DFT results

[r²SCAN] Fe3NiP4 (space group Pm, No. 6): ΔE_f = -0.4 eV/atom
[r2SCAN+rVV10] CuZn2F8 (space group P-1, No. 2): ΔE_f = -1.9 eV/atom
[r2SCAN+rVV10] Na2LaScTe4 (space group P2/m, No. 10): ΔE_f = -1.5 eV/atom
[r2SCAN+rVV10] Na4La3AcSe8 (space group R-3m, No. 166): ΔE_f = -2.0 eV/atom
[r2SCAN+rVV10] FrLiCdPo2 (space group I-4m2, No. 119): ΔE_f = -0.9 eV/atom
[r²SCAN] ErCu2Ge2 (space group I4/mmm, No. 139): ΔE_f = -0.5 eV/atom
[r²SCAN] Li3SmS3 (space group R-3): ΔE_f = -1.8 eV/atom
[r²SCAN] Y2Pt4Zn3 (space group Cmce, No. 64): ΔE_f = -1.0 eV/atom
[r2SCAN+rVV10] K2Er2NpSe6 (space group C2/m, No. 12): ΔE_f = -1.9 eV/atom
[r²SCAN] CuAl (space group C2/m, No. 12): ΔE_f = -0.2 eV/atom; vs experimental value: CuAl (η2, C2/m): formation enthalpy -39.9 kJ/mol
[r2SCAN+rVV10] TlGdMnS3 (space group Cmcm, No. 63): ΔE_f = -1.4 eV/atom
[r²SCAN] TiIr6Zn5 (space group Immm): ΔE_f = -0.4 eV/atom
[r²SCAN] Sc2Mo4Ga3C3 (space group C2/c, No. 15): ΔE_f = -0.5 eV/atom
[r²SCAN] Ti2TaZn (space group P4/mmm): ΔE_f = -0.1 eV/atom
[r2SCAN+U] K4U3PuO12 (space group C2/m, No. 12): ΔE_f = -3.1 eV/atom
[r²SCAN] Ta5VRu4 (space group P4/mmm, No. 123): ΔE_f = -0.4 eV/atom